Calculated properties

Compound	Symmetry	Case	Functional	Remark	Result
interstitial H in amorphous In-Zn-O with an In/Zn atomic ratio of 1/2	-	28 electron-trapping sites sampled, Fermi level at the CBM	HSE06 hybrid DFT	a learned potential made the glass	site fraction with stable q = +1 100 %
Al	Fm-3m	in tension along [210], other stresses relaxed	r2SCAN meta-GGA	-	minimum Al–Al distance at maximum stress among atoms that are neighbors in the unstrained crystal 2.79 Å; largest separation of initially neighboring aluminum atoms at the highest stress reached 3.16 Å
freestanding (011)-oriented Hf0.5Zr0.5O2 thin film 6 cation layers thick, cut from the ferroelectric orthorhombic Pca2_1 phase	-	polar axis: c, ordering: alternate Hf/Zr planes, supercell: 1×2, O²⁻ transferred from negative to positive face: 1 per 75 Å²	r²SCAN+rVV10	not checked against measurements	effective coordination number (ECoN) of cation layer 1 from the positive polar face 5.2; effective coordination number (ECoN) of cation layer 2 from the positive polar face 6.8; effective coordination number (ECoN) of cation layer 3 from the positive polar face 6.8; effective coordination number (ECoN) of cation layer 4 from the positive polar face 6.2; effective coordination number (ECoN) of cation layer 5 from the positive polar face 6.5; effective coordination number (ECoN) of cation layer 6 from the positive polar face 5.1
low-density amorphous InGaZnO4 (5.53 g/cm³)	-	Zn atom (bonded to 3 O; 2.61 Å from the defect) at interstitial H (charge -1; as a hydroxyl; nearest metals Zn at 2.6 Å, In at 2.8 Å, Ga at 2.9 Å, Ga at 2.9 Å and In at 3.1 Å)	r2SCAN meta-GGA	such values missed their lab check; a learned potential made the glass; it may ionize in a larger cell; metals trap two of the electrons, and in HSE06 such forms are almost never as stable as charge +1	⁶⁷Zn NMR quadrupolar coupling parameter C_Q 24.3 MHz; quadrupolar asymmetry parameter η_Q 0.59
beta-trisilicon tetranitride	-	C incorporated on the Si sublattice (CSi), off-centre C configuration, q = -2, n_def = 1 × 10^20 cm^-3, phonon–electron scattering omitted	HSE06 (partly with r²SCAN force constants) + T-matrix and Boltzmann transport	the same calculation in r2SCAN missed its lab check on dopants that give free carriers; the defect's scattering is probably a little low; this method makes the pure crystal's conductivity far too high	avg. phonon-defect scattering rate (ΔIFC only, f = 2 THz) 0.43 ns⁻¹; avg. phonon-defect scattering rate (ΔIFC only, f = 3 THz) 3.9 ns⁻¹; avg. phonon-defect scattering rate (ΔIFC only, f = 4 THz) 8.4 ns⁻¹; avg. phonon-defect scattering rate (ΔIFC only, f = 6 THz) 110 ns⁻¹; avg. phonon-defect scattering rate (ΔIFC only, f = 8 THz) 130 ns⁻¹; avg. phonon-defect scattering rate (ΔIFC only, f = 12 THz) 130 ns⁻¹
gaseous Y(iPr-fmd)2⁻	-	singlet, anion of: bis(N,N'-diisopropylformamidinato)yttrium	B2GP-PLYP-D3(BJ)//ωB97X-D3(BJ)	a ground state's spin is unsure; more diffuse functions might bind the anion more; the ion is at best metastable	E_el(S = 1) − E_el(S = 0) 0.27 eV
single Y atom adsorbed on a suspended h-BN monolayer	-	-	r²SCAN+rVV10	a further charge may be stable	thermodynamically stable charge state with the Fermi level at mid-gap 0.00 e
substitutional Ga at the Ni site 0.2 Å below the Al/Ni-terminated NiAl(110) surface	-	structural relaxation displaces gallium from the site	r²SCAN+rVV10 on rescaled rev-vdW-DF2 geometries	the same calculation in rev-vdW-DF2 missed its lab check on pure metals	substitution energy of Ga for Ni (Ga referenced to gas-phase GaH3 minus 3/2 H2, Ni to ferromagnetic bulk Ni) -1.30 eV; impurity segregation energy, E(this site) − E(same site type 4.2 Å deep) -1.66 eV
the gas-phase reaction TiH(OMe)3 → TiH(OMe)2 + OMe	-	-	PBE0-D3(BJ)	not checked against measurements	bond dissociation enthalpy at 298 K 403.9 kJ mol⁻¹; reaction entropy at 298 K and 1 bar 174 J/(mol K)
the gas-phase dissociative ionization e⁻ + SiFClBr → SiClBr⁺ + F + 2 e⁻	-	-	r²SCAN-D4//ωB97X-D3(BJ)	not checked against measurements	thermochemical reaction threshold ΔE(0 K) 14.04 eV
atomic Cl adsorbed on AlN(0001), with NH2 on three in four of the top Al atoms and NH3 on the rest	-	adsorbate surface density 1.00 × 10¹⁸ m⁻²	r²SCAN+rVV10	the slab has an unscreened polarization field	substrate deformation energy E_def,sub 0.38 eV; adsorbate-surface interaction energy E_int at the adsorbed geometry -1.73 eV; nonlocal dispersion contribution to the adsorption energy -0.12 eV; ZPE change on adsorption 0.02 eV; maximum harmonic frequency of the adsorbate 170 1/cm
loss of H⁺ from the C2H9N2⁺ cation to give neutral C2H8N2 in water	-	ligand, in any protonation state: ethylenediamine	r²SCAN-D4/SMD//B3LYP-D4 with no outer waters and a literature proton hydration energy	the same calculation in ωB97M-V/SMD missed its lab check; the method's mean absolute error on like measurements is 3.4 log units	pKa (25 °C) 10.3